First-principles data

Q: What does GFN1-xTB (tight binding) give for ordered W0.5Mo0.5SeS (space group P-6m2, No. 187) ((4,4) superlattice)?
A: The atomic volume is 18 Å^3/atom.

Task: estimate the PBE+D3 result for CaLa (space group P4/mmm, No. 123) ((3,3) superlattice).
Answer: atomic volume 38 Å^3/atom